1. ScGeSe3 in Cmc2_1, #36, freestanding sheet, thickness 1 layer: vdW-DF-C09 theoretical E_gap 0.00 eV
2. intermetallic Zr6GaBi2 in P-62m, #189: PBEsol (remark: without LO-TO splitting) highest optical phonon frequency at Γ 271 cm^-1
3. CrRuIrGa in F-43m: r²SCAN (remark: not the ground state) magnetization M 0.52 Bohr magnetons per atom
4. Ga2Se5 in C2/m: HSE06+D3 theoretical direct gap E_g,dir 2.353 eV
5. intermetallic Mg7In2(10-11) surface in P-31m, #162, 8.1-Å-thick slab: HSE06 (remark: doubtful: it includes the strain energy of another functional's geometry) surface energy 0.68 J m⁻²
6. intermetallic Mg5LaY2(100) surface in I4/mmm, #139, 13.2-Å-thick slab: PBEsol density of states N(E) averaged over approximately E_F ± 0.2 eV 1.093 states/eV per atom
7. Mg2ZnO3 (magnesium zinc oxide) in Ama2, #40, (010) surface, 4.0-Å-thick slab: r²SCAN+D3(BJ)-ATM ionization energy 5.81 eV
8. intermetallic TaRu3Co2Al4 in Amm2, #38, neutral Co vacancy defect (Vac(Co)) (next to 8 Al, 4 Co and 2 Ru), supercell size: 40 atoms: r²SCAN (remark: doubtful) density of states N(E) averaged over approximately E_F ± 0.4 eV 0.330 states/eV per atom, spin polarisation near the Fermi level 8.46 %, total magnetization of the cell 1.414 Bohr magnetons, highest spin magnetic moment among all atomic sites 0.959 Bohr magnetons
9. Al3As2Sb in P6_3mc, #186: DSH theoretical widest DOS gap near the Fermi level E_F 1.533 eV, theoretical occupied-unoccupied gap 1.533 eV
10. intermetallic La2YSn in P4/mmm, #123: r²SCAN density of states N(E) averaged over approximately E_F ± 0.4 eV 1.170 states/eV per atom
11. Ba3Cr2S6 (barium chromium sulfide) in R-3c, #167, N dopant on a S site (N(S)), sublattice concentration 1/24: r²SCAN (remark: not the ground state) a-axis lattice constant 11.87 Å, unit-cell parameter c 12.96 Å, ΔV/V (per-atom volumes) 0.137 %
12. Fe2P-type Pt2Ge in P-62m, Mg substituting for Ge (site 1 of 2), 11.1% Mg: PBEsol a-axis lattice constant 6.822 Å, unit-cell parameter c 3.414 Å, average bond length at the dopant site (9 nearest neighbors) 2.637 Å, ΔV/V (per-atom volumes) 0.534 %
13. Rb2RhCo2S4 (rubidium rhodium cobalt sulfide) in Fmmm, #69, (110) surface, 4.9-Å-thick slab: PBEsol theoretical E_gap 0.28 eV
14. TlCu2InCl6 (thallium copper indium chloride) in R-3, #148, neutral He at an interstitial site (He(i)), pure-element reservoirs, 40-atom supercell: PBEsol defect formation enthalpy ΔH_f 0.10 eV
15. Ag2Cu2O3 (silver copper oxide) in Fddd, #70: PBEsol density of states N(E) averaged over approximately E_F ± 0.4 eV 0.421 states/eV per atom, spin polarisation near the Fermi level 7.24 %, highest spin magnetic moment among all atomic sites 0.156 Bohr magnetons
16. CaNbO3 (calcium niobium oxide) in R3c, #161, (11-20) surface, 8.3-Å-thick slab: BEEF-vdW WF 3.36 eV